We ran r2SCAN on substitutional vanadium on the Ga site in beta-gallia (octahedral Ga site, charge +2) and found that its displacement of V from the lattice site is 0.12 Å.